Sr5MnBi3O [P4/nmm]
functional: r²SCAN
atomic volume: 30.9 Å³ per atom